First-principles data

1. gaseous CClBrI⁻, singlet, anion of: bromochloroiodomethyl radical: ωB97X-D3(BJ) Hirshfeld charge on C -0.24 e, Hirshfeld charge on Cl -0.21 e, Hirshfeld charge on Br -0.26 e, Hirshfeld charge on I -0.29 e
2. a-HfO2 with 6.7 F/nm², top Hf atom (originally bonded to 5 F and 1 O) carrying 1 acac (the surface has 1 F fewer), 1.19 nm² surface cell: r2SCAN+rVV10 (remark: a state may be metastable; one patch of a glass that a learned potential made; the surface is metastable, as it has a lower form) Bader charge q of the hafnium atom 2.81 e, net Bader charge of all ligands -0.63 e, outward shift of the Hf atom 0.14 Å, shortest Hf–surface bond length 1.98 Å, number of remaining Hf–surface bonds 5
3. Cl-covered Mo(110) (0.9 Cl atoms per nm² on the terrace), etch step *Mo + *Cl → MoCl(g) (the Mo is an adatom, and takes Cl from the terrace), 1.12 nm² surface cell: r2SCAN+rVV10 q_Bader(Cl, reacting atom) at the TS -0.66 e
4. tungsten (110) surface, bare before adsorption, with 14.2 × 10¹⁴ Cl atoms/cm² adsorbed, 0.85 nm² surface cell: rev-vdW-DF2//r2SCAN+rVV10 (remark: a rebuilt layer, which a real surface needn't reach; r2SCAN+rVV10 missed its lab check on level shifts) electronic work function 5.61 eV, Φ(modified) − Φ(unmodified) 0.61 eV
5. asymmetric 53° grain boundary (12 -10 -2 3)/(-4 -6 10 13) in hcp Ru with interstitial O, number 3 of 161 candidate sites, most stable first, ranked by a machine-learned force field, solute areal density 0.77 nm⁻²: GGA-PBEsol (remark: not checked against measurements) E_seg relative to the most stable site in bulk Ru (negative if bound) -2.49 eV
6. NiSi2 (nickel disilicide) (Fm-3m, no. 225), complex of one Ni atom on an Si site and one Si vacancy: GGA-PBEsol (remark: not checked against measurements; which defect holds an off-stoichiometry is unsure) E_bind (Si vacancy and Ni on Si's site, positive means attraction) -0.12 eV
7. AlMe2Cl adsorbed on α-cristobalite SiO2(101) with 4.9 OCH3 per nm², intact molecule, surface coverage 0.61 nm^-2: ωB97M-V//r2SCAN+rVV10 (remark: not checked against measurements; distant slab atoms move, so it may depend on the cell's size; at best metastable, as a reacted form is lower in r2SCAN+rVV10) binding energy relative to ½ (Me2AlCl)2 in the gas phase (negative = more stable than the free molecule) -0.59 eV
8. tetragonal yttrium disilicide, crystal structure from r2SCAN: r²SCAN ballistic-limit conductance per cross-sectional area, current crossing the (001) plane 0.652 ×10¹⁵ S/m², ballistic-limit conductance per cross-sectional area, current crossing the (100) plane 0.543 ×10¹⁵ S/m², ballistic-limit conductance per cross-sectional area, current crossing the (110) plane 0.573 ×10¹⁵ S/m², ballistic-limit conductance per cross-sectional area, current crossing the (101) plane 0.557 ×10¹⁵ S/m², ballistic-limit conductance per cross-sectional area, current crossing the (111) plane 0.580 ×10¹⁵ S/m²
9. gaseous GaMe(SiMe3), name: methyl(trimethylsilyl)gallium: ωB97X-D3(BJ) zero-point vibrational energy 3.997 eV
10. an O vacancy in amorphous InGaZnO4 of low density (5.53 g/cm³): HISS (remark: a learned potential made the glass; not checked against measurements) standard deviation over samples of the long-range migration barrier from the deepest site, charge +2 0.14 eV
11. MoOI adsorbed on Si-terminated tetragonal MoSi2(112): RPBE//rev-vdW-DF2 (remark: the same calculation in rev-vdW-DF2 missed its lab check on binding energies) Gibbs adsorption energy within the harmonic approximation at 200 °C and 10 Pa -3.16 eV, Gibbs adsorption energy within the harmonic approximation at 300 °C and 10 Pa -2.85 eV, Gibbs adsorption energy within the harmonic approximation at 400 °C and 10 Pa -2.55 eV
12. F substitutional at the Te site of freestanding single-layer 2H-WTe2: r2SCAN+rVV10 (remark: such values missed their lab check) charge-state transition level (2−/−) referenced to the VBM 1.75 eV, charge-state transition level (2−/−) under the CBM -0.58 eV, ε(-1/-2) − E_vac -3.13 eV
13. gaseous SiF4(py), name: tetrafluoro(pyridine)silicon: ωB97M-V without VV10//ωB97X-D3(BJ) (remark: not checked against measurements) mean electronic polarisability at zero frequency 12.8 Å3
14. [Ag(C2O4)(H2O)2]⁻(aq), roughly tetrahedral, singlet, ligand bound by 2 carboxyl O; ligand, in any protonation state: oxalate: ωB97M-V/SMD//B3LYP-D4 with no outer waters intrinsic atomic orbital partial charge on silver 0.75 e, intrinsic atomic orbital charge on the oxalate ligand -1.86 e, mean net charge per inner-sphere water molecule in the intrinsic atomic orbital basis 0.05 e, intrinsic atomic orbital (IAO) charge of the most positive hydrogen 0.429 e
15. wurtzite AlN (P63mc), Si on N's site, charge +1, spin 1, about Cs symmetry, nucleus: N with 4 Al at 1.87 to 1.91 Å, 3.14 Å from the atom with the most spin, mean of 2 alike: DD-PBE0 on HSE06 geometries a_iso(¹⁴N) 6.20 MHz, dipolar hyperfine coupling T of ¹⁴N (A∥ = A_iso + 2T) 2.05 MHz, CQ(¹⁴N) 0.26 MHz, site spin magnetisation (Voronoi-cell integration) 0.076 electrons
16. gas-phase silylation WH2Cp2 + SiH4 → WH2(SiH3)Cp + CpH: PW6B95-D3(BJ)//ωB97X-D3(BJ) (remark: not checked against measurements; a ground state's spin is unsure; strong spin-orbit coupling is left out) enthalpy of reaction at 298 K 319.8 kJ mol⁻¹